Calculated properties

We ran DFT-r2SCAN on the (10-1) surface of Sm4RhSn4 (C2/m) and found that its work function φ is 2.86 eV.